First-principles data

r2SCAN+U gives Fe9O10 in P-1 a K<sub>0</sub> of 165 GPa.

DFT (r2SCAN) gives CoMn<sub>8</sub>NiPt<sub>6</sub> in Fmm2 an energy gain of noncollinear order over the lowest collinear state of 0.0 meV per magnetic atom, an energy gain of noncollinear order at fixed geometry of 0.0 meV per magnetic atom, a noncoplanar energy gain ΔE vs. the lowest collinear or coplanar spin arrangement of 0.0 meV per magnetic atom, a stabilisation energy of the lowest-energy order found (collinear or non-collinear) with respect to the candidate's own magnetic order of 0.0 meV per magnetic atom, a net magnetisation per magnetic atom with non-collinear spins allowed of 0.00 Bohr magnetons and a magnetisation with non-collinear order allowed of 0.00 T.

DFT (r2SCAN) predicts that an isolated Ge solute atom in B2 iron monosilicide has a heat of solution of germanium on the silicon sublattice of 1.09 eV, a solution energy of Ge on the Si site at saturation of 1.09 eV and a change in supercell volume on replacing one silicon atom with germanium of 3.1 Å3.

r2SCANh predicts that Ca<sub>16</sub>CuO<sub>48</sub>Ti<sub>15</sub> in P-1 (remark: the magnetic order is undecided) has a highest magnetic moment on any atom of 0.58 Bohr magnetons and a magnetisation μ<sub>0M</sub> of 0.01 T.

DFT (r2SCAN) predicts that Pd<sub>6</sub>Sn<sub>9</sub>Zr<sub>5</sub> in R3m has a calculated energy band gap of 0.0 eV.

DFT (r2SCAN) gives an isolated O solute atom in Hf<sub>4</sub>N<sub>3</sub>Si in P6<sub>3</sub>/mmc a heat of solution of oxygen on the nitrogen sublattice of -3.87 eV, a solution energy of O on the N site at saturation of 1.37 eV and a change in supercell volume on replacing one nitrogen atom with oxygen of 1.3 Å3.

DFT (r2SCAN) gives As<sub>3</sub>CaK<sub>2</sub>Ta in Pnma an E<sub>f</sub> of -0.7 eV atom⁻¹.

HSEsol predicts that Ba3AgCdS3F3 in C222 has an E<sub>f</sub> of -2.5 eV atom⁻¹.

derived from the study of a defect (r2SCAN, against HSE06's band edges), and from the study of self-trapping (r2SCAN, with the carrier's self-interaction removed) gives Ga2Si2O7 in C2/c an energy cost of replacing a hole with a proton of -1.47 eV.

DFT (r2SCAN) gives Rh4As3Se5 in R3 a calculated energy band gap of 0.0 eV.

hybrid DFT (HSE06) predicts that MoN<sub>4</sub>Sc<sub>2</sub> in Pnma has a calculated energy band gap of 2.9 eV.

DFT (r2SCAN) gives La<sub>3</sub>Ru<sub>2</sub>Sn<sub>3</sub> in C2/m a K<sub>0</sub> of 69 GPa.

hybrid DFT (HSE06) predicts that Cl<sub>6</sub>MgSr<sub>2</sub> in P-3 has a calculated lowest direct bandgap of 6.50 eV.

DFT (r2SCAN) gives the V<sub>Ti</sub> (q = 0) defect in O<sub>24</sub>Ti<sub>7</sub>Zr<sub>5</sub> in Pc a net moment change per monovacancy (ΔM<sub>vac</sub>) of 0.00 Bohr magnetons.

DFT (r2SCAN) gives O<sub>7</sub>S<sub>2</sub>Ti<sub>3</sub>Y<sub>2</sub> in Cmc2<sub>1</sub> a calculated density of 3.98 g/cm3, a ΔE vs. competing phases of 49 meV per atom and a cohesive energy of 6.61 eV atom⁻¹.

DFT (r2SCAN) predicts that O<sub>14</sub>V<sub>6</sub>W in P4<sub>2</sub>/mnm has a K<sub>0</sub> of 235 GPa.

DFT (r2SCAN) gives BaHf3Ti6C6O6 in C2/m a calculated energy band gap of 0.0 eV.

r2SCAN+rVV10 gives SnSeS in F-43m a rigidity modulus of 28 GPa and a Young modulus of 69 GPa.

r2SCAN+rVV10 gives NaTe<sub>4</sub>Y<sub>2</sub> in R-3m a cell volume per atom of 33 Å3/atom.

DFT (r2SCAN) predicts that NaAg3Ge2O6 in P63/mcm (remark: no self-trapped carrier was found) has an E<sub>ST</sub> (electron) of 0.00 eV.

QSGW predicts that Al2SbAs in R3m has a lowest direct quasiparticle bandgap at the QSGW level of 1.71 eV.

DFT (r2SCAN) gives C<sub>4</sub>Sc<sub>4</sub>Zr in I4/m a calculated density of 4.06 g/cm3, a ΔE vs. competing phases of 180 meV per atom, a cohesive energy of 6.35 eV atom⁻¹ and a DOS(E<sub>F</sub>) of 0.61 per eV per atom.

DFT (r2SCAN) predicts that GaO<sub>2</sub>Sr<sub>5</sub> in Cmmm has an E<sub>f</sub> of -1.5 eV atom⁻¹.

DFT (r2SCAN) predicts that Bi<sub>2</sub>O<sub>4</sub>SeZr in P4/mmm has a cell volume per atom of 16 Å3/atom.

hybrid DFT (HSE06) predicts that GdO<sub>6</sub>Rb<sub>3</sub>Sc<sub>2</sub> in C2/m has an E<sub>f</sub> of -2.7 eV atom⁻¹.

r2SCAN+rVV10 predicts that the (0001) surface of Mg3Pd2Te7 in P-3m1 has a specific surface energy of 0.2 J m-2.

DFT (r2SCAN) gives a (101)-oriented surface of FLa<sub>15</sub>O<sub>15</sub>S<sub>8</sub>Se<sub>4</sub>Tc in Pm a specific surface energy of 0.7 J m-2.

r2SCAN, with faces that a learned potential relaxed and DFT didn't gives η-MgZn<sub>2</sub> in P6<sub>3</sub>/mmc (face: (0 0 1)) an energy of formation of a 5 nm nanocrystal based on surface slabs optimised with an ML potential instead of DFT of -0.040 eV atom⁻¹.

DFT (PBEsol) predicts that AlPd<sub>6</sub>SiSn in P-6 has a calculated density of 10.00 g/cm3 and a DOS(E<sub>F</sub>) of 0.33 per eV per atom.

r2SCAN+U gives LiMg<sub>7</sub>Mo<sub>16</sub>O<sub>32</sub> in P1 a net magnetization of 0.0 μ_B/atom.

G0W0 from r2SCAN, before the exciton predicts that Hf<sub>3</sub>O<sub>16</sub>Sn<sub>5</sub> in C2 has a calculated E<sub>g</sub> (G0W0, no excitonic correction) of 5.11 eV.

r2SCAN with spin-orbit coupling predicts that AuBiO<sub>2</sub> in Immm has an E<sub>inv</sub> (r2SCAN, negative for inverted bands) of 1.04 eV.